DFT results

Formula, Symmetry, Functional, Result
MoRh4Ir, Cmmm, DFT (r2SCAN), principal EFG component Vzz at the Mo site 0.73 ×10²¹ V/m²; quadrupole asymmetry parameter for molybdenum 0.68; magnitude of the Mo quadrupole coupling constant 0.388 MHz; frequency of the uppermost Mo NQR line 0.108 MHz
HfFeSn, Cmcm, DFT (r2SCAN), principal EFG component Vzz at the Sn site 10.2 ×10²¹ V/m²; quadrupole asymmetry parameter for tin 0.92
kasolite (PbUSiO6·H2O), -, DFT (r2SCAN), principal EFG component Vzz at the Pb site 28.0 ×10²¹ V/m²; quadrupole asymmetry parameter for lead 0.87; principal EFG component Vzz at the U site 79.1 ×10²¹ V/m²; quadrupole asymmetry parameter for uranium 0.58; principal EFG component Vzz at the Si site 2.29 ×10²¹ V/m²; quadrupole asymmetry parameter for silicon 0.34
YHf2NiCu2Al3, Amm2, DFT (r2SCAN), principal EFG component Vzz at the Ni site -2.60 ×10²¹ V/m²; quadrupole asymmetry parameter for nickel 0.56; magnitude of the Ni quadrupole coupling constant 10.2 MHz; frequency of the uppermost Ni NQR line 5.35 MHz; principal EFG component Vzz at the Cu site -3.21 ×10²¹ V/m²; quadrupole asymmetry parameter for copper 0.23
Fr4IBr3, Cmmm, r2SCAN+rVV10, principal EFG component Vzz at the I site 0.70 ×10²¹ V/m²; quadrupole asymmetry parameter for iodine 0.85; magnitude of the I quadrupole coupling constant 11.6 MHz; frequency of the uppermost I NQR line 3.15 MHz
Mg2HfRh5B2, P4/mbm, DFT (r2SCAN), principal EFG component Vzz at the Mg site -0.17 ×10²¹ V/m²; quadrupole asymmetry parameter for magnesium 0.76; magnitude of the Mg quadrupole coupling constant 0.821 MHz; frequency of the uppermost Mg NQR line 0.226 MHz; principal EFG component Vzz at the Hf site -9.37 ×10²¹ V/m²; quadrupole asymmetry parameter for hafnium 0.00
Ba3HfS5, I4/mcm, r2SCAN+rVV10, principal EFG component Vzz at the Hf site -8.56 ×10²¹ V/m²; quadrupole asymmetry parameter for hafnium 0.00; magnitude of the Hf quadrupole coupling constant 698 MHz; frequency of the uppermost Hf NQR line 150 MHz
Ac2FeN3, Immm, DFT (r2SCAN), principal EFG component Vzz at the Fe site -3.35 ×10²¹ V/m²; quadrupole asymmetry parameter for iron 0.00; principal EFG component Vzz at the Ac site -20.1 ×10²¹ V/m²; quadrupole asymmetry parameter for actinium 0.34
HoCd2, P6/mmm, DFT (r2SCAN), principal EFG component Vzz at the Cd site 13.4 ×10²¹ V/m²; quadrupole asymmetry parameter for cadmium 0.00
K2Pu2ZrSe6, C2/m, r2SCAN+rVV10, principal EFG component Vzz at the K site -1.26 ×10²¹ V/m²; quadrupole asymmetry parameter for potassium 0.14; magnitude of the K quadrupole coupling constant 1.84 MHz; frequency of the uppermost K NQR line 0.925 MHz; principal EFG component Vzz at the Zr site 0.95 ×10²¹ V/m²; quadrupole asymmetry parameter for zirconium 0.83
AcCrPuO6, P-31c, r2SCAN+U, principal EFG component Vzz at the O site -3.84 ×10²¹ V/m²; quadrupole asymmetry parameter for oxygen 0.86; magnitude of the O quadrupole coupling constant 2.38 MHz; frequency of the uppermost O NQR line 0.644 MHz
PbLaO2(NO3), Cm, r2SCAN+rVV10, principal EFG component Vzz at the N site 0.68 ×10²¹ V/m²; quadrupole asymmetry parameter for nitrogen 0.49; magnitude of the N quadrupole coupling constant 0.337 MHz; frequency of the uppermost N NQR line 0.294 MHz
KPbNpCl6, P-31c, r2SCAN+U, principal EFG component Vzz at the K site 0.28 ×10²¹ V/m²; quadrupole asymmetry parameter for potassium 0.00; magnitude of the K quadrupole coupling constant 0.410 MHz; frequency of the uppermost K NQR line 0.205 MHz; principal EFG component Vzz at the Pb site 3.84 ×10²¹ V/m²; quadrupole asymmetry parameter for lead 0.00
BaCaAg2, P4/mmm, DFT (r2SCAN), principal EFG component Vzz at the Ba site -5.99 ×10²¹ V/m²; quadrupole asymmetry parameter for barium 0.00; magnitude of the Ba quadrupole coupling constant 34.2 MHz; frequency of the uppermost Ba NQR line 17.1 MHz; principal EFG component Vzz at the Ca site 2.69 ×10²¹ V/m²; quadrupole asymmetry parameter for calcium 0.00
AgSO4·H2O, P-1, DFT (r2SCAN), principal EFG component Vzz at the S site -1.74 ×10²¹ V/m²; quadrupole asymmetry parameter for sulfur 0.66; magnitude of the S quadrupole coupling constant 2.93 MHz; frequency of the uppermost S NQR line 1.57 MHz
WCr3B4, Imm2, DFT (r2SCAN), principal EFG component Vzz at the W site -2.79 ×10²¹ V/m²; quadrupole asymmetry parameter for tungsten 0.88
Na3Ni3AsO8, P-1, r2SCAN+U, principal EFG component Vzz at the As site -6.50 ×10²¹ V/m²; quadrupole asymmetry parameter for arsenic 0.37; magnitude of the As quadrupole coupling constant 48.9 MHz; frequency of the uppermost As NQR line 25.0 MHz
RbYHgCl6, P-31c, r2SCAN+rVV10, principal EFG component Vzz at the Rb site -0.69 ×10²¹ V/m²; quadrupole asymmetry parameter for rubidium 0.00; magnitude of the Rb quadrupole coupling constant 2.23 MHz; frequency of the uppermost Rb NQR line 1.11 MHz; principal EFG component Vzz at the Y site -0.54 ×10²¹ V/m²; quadrupole asymmetry parameter for yttrium 0.00
KPbPS4, Pnma, r2SCAN+rVV10, principal EFG component Vzz at the P site 0.88 ×10²¹ V/m²; quadrupole asymmetry parameter for phosphorus 0.40
PdSnTe3, C2/m, r2SCAN+rVV10, principal EFG component Vzz at the Sn site -0.87 ×10²¹ V/m²; quadrupole asymmetry parameter for tin 0.09
Au5Sb, P4/mmm, DFT (r2SCAN), principal EFG component Vzz at the Sb site -8.03 ×10²¹ V/m²; quadrupole asymmetry parameter for antimony 0.00; magnitude of the Sb quadrupole coupling constant 105 MHz; frequency of the uppermost Sb NQR line 31.6 MHz
KCdPuCl6, P-31c, r2SCAN+U, principal EFG component Vzz at the Cl site -5.74 ×10²¹ V/m²; quadrupole asymmetry parameter for chlorine 0.64; magnitude of the Cl quadrupole coupling constant 11.3 MHz; frequency of the uppermost Cl NQR line 6.04 MHz
Hf2Zr3In, Pmc21, DFT (r2SCAN), principal EFG component Vzz at the In site 10.5 ×10²¹ V/m²; quadrupole asymmetry parameter for indium 0.52; magnitude of the In quadrupole coupling constant 196 MHz; frequency of the uppermost In NQR line 32.0 MHz
Ge8Se7S, P-1, r2SCAN+rVV10, principal EFG component Vzz at the S site -6.70 ×10²¹ V/m²; quadrupole asymmetry parameter for sulfur 0.03; magnitude of the S quadrupole coupling constant 11.2 MHz; frequency of the uppermost S NQR line 5.62 MHz
La2AlGe2, C2/c, DFT (r2SCAN), principal EFG component Vzz at the La site 3.76 ×10²¹ V/m²; quadrupole asymmetry parameter for lanthanum 0.89; magnitude of the La quadrupole coupling constant 18.7 MHz; frequency of the uppermost La NQR line 3.68 MHz; principal EFG component Vzz at the Al site -1.12 ×10²¹ V/m²; quadrupole asymmetry parameter for aluminum 0.97
Ga3Se4, P-43m, r2SCAN+rVV10, principal EFG component Vzz at the Ga site 0.16 ×10²¹ V/m²; quadrupole asymmetry parameter for gallium 0.00; magnitude of the Ga quadrupole coupling constant 0.671 MHz; frequency of the uppermost Ga NQR line 0.336 MHz; principal EFG component Vzz at the Se site -22.1 ×10²¹ V/m²; quadrupole asymmetry parameter for selenium 0.00
LaYCr2O8, I-4m2, r2SCAN+U, principal EFG component Vzz at the La site 1.18 ×10²¹ V/m²; quadrupole asymmetry parameter for lanthanum 0.00; magnitude of the La quadrupole coupling constant 5.87 MHz; frequency of the uppermost La NQR line 1.26 MHz; principal EFG component Vzz at the Y site 1.01 ×10²¹ V/m²; quadrupole asymmetry parameter for yttrium 0.00
BaCu2GaSn, P4/nmm, DFT (r2SCAN), principal EFG component Vzz at the Ba site -1.07 ×10²¹ V/m²; quadrupole asymmetry parameter for barium 0.00; magnitude of the Ba quadrupole coupling constant 6.08 MHz; frequency of the uppermost Ba NQR line 3.04 MHz; principal EFG component Vzz at the Ga site -2.33 ×10²¹ V/m²; quadrupole asymmetry parameter for gallium 0.00
LaAu5Al2, Immm, DFT (r2SCAN), principal EFG component Vzz at the La site -8.93 ×10²¹ V/m²; quadrupole asymmetry parameter for lanthanum 0.95; magnitude of the La quadrupole coupling constant 44.5 MHz; frequency of the uppermost La NQR line 8.60 MHz; principal EFG component Vzz at the Al site 2.34 ×10²¹ V/m²; quadrupole asymmetry parameter for aluminum 0.53
Fe3Co3Ni2, Immm, DFT (r2SCAN), principal EFG component Vzz at the Ni site 1.37 ×10²¹ V/m²; quadrupole asymmetry parameter for nickel 0.22; magnitude of the Ni quadrupole coupling constant 5.35 MHz; frequency of the uppermost Ni NQR line 2.70 MHz
RaIn2Po4, I422, r2SCAN+rVV10, principal EFG component Vzz at the Po site -85.2 ×10²¹ V/m²; quadrupole asymmetry parameter for polonium 0.07
Sn4SI6, C2/m, r2SCAN+rVV10, principal EFG component Vzz at the S site 2.00 ×10²¹ V/m²; quadrupole asymmetry parameter for sulfur 0.28; magnitude of the S quadrupole coupling constant 3.35 MHz; frequency of the uppermost S NQR line 1.70 MHz